1. interstitial H near the interface of amorphous Al2O3 on bixbyite In2O3(001), 1.2 Å into the amorphous Al2O3 from interface 1, bonded to 1 O at charge +1, bonded to 2 In at charge -1: HSE06 hybrid DFT (remark: one site in one model; one charge is only metastable; its depth differs with its charge; this method missed its lab check) charge-transition level (+1/-1) above the valence band edge of bixbyite In2O3 3.81 eV, transition level below conduction band of bixbyite In2O3 (+1/-1) -1.21 eV, thermodynamic charge-state transition energy (+1/-1) measured from the valence band top of amorphous Al2O3 3.93 eV, (+1/-1) charge transition level below the CBM of amorphous Al2O3 1.50 eV